First-principles data

The band of the Ge-H stretch of GeH bonded to Ge and two Si (2 modes per cell) at the reacting site before the step H* + H* → H2(g) (at two bonded surface atoms (Ge-H and Ge-H)) on Si(110) covered with adsorbed H (lateral cell size 1.3 nm²) was studied in rev-vdW-DF2, where its harmonic band position averaged over modes with intensities as weights equals 1976 cm-1.
Within DFT (PBEsol), the band of the O-H stretch of hydrogen-bonded OH bonded to Si (one mode per cell) at the reacting site after the step Hf-O-H* + HfCl4 → Hf-O-HfCl3* + HCl (earlier: HfCl4 binds at O-H and loses Cl as HCl, then H2O replaces the grafted group's Cl with OH, releasing HCl (three times)) on α-cristobalite SiO2(101) with 4.9 single silanols per nm² (1.6 nm² cell) (remark: such values missed their lab check in r2SCAN+rVV10; the product may have lower forms) is found to have a band position (harmonic approximation) of 3301 cm-1.
La incorporated on the Zr sublattice complexed with the H interstitial in monoclinic zirconia (charge 0, C1 symmetry, local vibrational mode: the highest of 2, mainly a stretch of O-H) was studied in RPBE at r2SCAN's lattice (remark: the structure may be metastable in r2SCAN; rough, as the stretch pulls hard on its neighbours), where its harmonic wavenumber ν̃ equals 3239 cm-1.
Within RPBE, F on S's site next to interstitial H in 2H-MoS2 (P63/mmc) (2H polytype, at the measured lattice, charge 0, Cs symmetry, local vibrational mode: the 3rd highest of 3, a bend or wag of H across its bonds to Mo and F) is found to have a harmonic wavenumber ν̃ of 619 cm-1.
The band of the O-H stretch of OH bonded to two Al (the higher in wavenumber of 2 such; 3 modes per cell) at the reacting site before the step O-H* + HfI4 → O-HfI3* + HI on hydroxylated α-Al2O3(0001) (15.3 bridging OH/nm²) (lateral cell size 1.4 nm²) was studied in DFT (PBEsol) (remark: such values missed their lab check in r2SCAN+rVV10), where its harmonic band position averaged over modes with intensities as weights equals 3757 cm-1.
F on O's site next to interstitial H in monoclinic HfO2 (P21/c) (charge 0, at a 3-fold site of O, C1 symmetry, local vibrational mode: the highest of 3) was studied in RPBE at r2SCAN's lattice, where its harmonic wavenumber ν̃ equals 1442 cm-1.
gaseous [CuF]2 (name: copper monofluoride dimer) was studied in ωB97X-D3(BJ), where its harmonic wavenumber of normal mode 1 of 6 in order of increasing frequency equals 81 cm-1, its harmonic wavenumber of normal mode 2 of 6 in order of increasing frequency equals 167 cm-1, its harmonic wavenumber of normal mode 3 of 6 in order of increasing frequency equals 195 cm-1, its harmonic wavenumber of normal mode 4 of 6 in order of increasing frequency equals 344 cm-1, its harmonic wavenumber of normal mode 5 of 6 in order of increasing frequency equals 484 cm-1 and its harmonic wavenumber of normal mode 6 of 6 in order of increasing frequency equals 641 cm-1.
Within DFT (PBEsol), the band of the S-H stretch of SH bonded to Zn (the lower in wavenumber of 2 such; one mode per cell) on ZnS(110) (B3 structure) with a partially dissociated H2S layer (1:1 with surface Zn, one-third present as SH + H) (lateral cell size 1.2 nm²) is found to have a band position (harmonic approximation) of 2429 cm-1.
Within rev-vdW-DF2, the band of the Si-N stretch of NH2 bonded to Si (mixed with the motion of the slab's own bonds; 2 modes per cell) at the reacting site before the step N-H* + SiMe3(NMe2) → N-SiMe2(NMe2)* + CH4 on (0001) surface of β-Si3N4 bearing 6.0 NH2 and 6.0 NH per square nanometer (lateral cell size 1.5 nm²) (remark: such values missed their lab check in r2SCAN+rVV10) is found to have a harmonic band position averaged over modes with intensities as weights of 811 cm-1.
Within DFT (PBEsol), the band of the antisymmetric deformation of CH3 bonded to N (the higher in wavenumber of 2 such; 2 modes per cell) at the reacting site after the step SiMe3(NMe2) → SiMe3* + NMe2* on bare AlN(10-10) (lateral cell size 0.9 nm²) (remark: the product may have lower forms) is found to have a harmonic band position averaged over modes with intensities as weights of 1426 cm-1.
Within DFT (r2SCAN), Fe incorporated on the Ga sublattice complexed with Si incorporated on the Ga sublattice in GaN (gallium nitride) (charge +1, C1 symmetry, local vibrational mode: the 5th highest of 7, in a phonon gap) (remark: its lab check passed, but had no case like this) is found to have a harmonic wavenumber ν̃ of 398 cm-1 and a harmonic frequency with the defect's ²⁸Si replaced by ³⁰Si of 392 cm-1.
Within rev-vdW-DF2, the band of the O-H stretch of hydrogen-bonded OH bonded to Ge (one mode per cell) at the reacting site after the step O-H* + Hf(NMe2)4 → O-Hf(NMe2)3* + HNMe2 on Ge(100)-(2×1), with one OH and one H on each dimer, and every OH on the same side of the row (1.3 nm² cell) (remark: the product may have lower forms) is found to have a band position (harmonic approximation) of 3065 cm-1.
Within DFT (r2SCAN), Al incorporated on the Si sublattice complexed with the H interstitial in zircon-type hafnium silicate (charge 0, C1 symmetry, local vibrational mode: the 4th highest of 4, mostly of atoms other than the defect's H, in a phonon gap) (remark: its lab check passed, but had no case like this; may lie within the host's longitudinal optical band) is found to have a harmonic wavenumber ν̃ of 716 cm-1 and a harmonic LVM frequency ω after D-for-H substitution at the defect of 707 cm-1.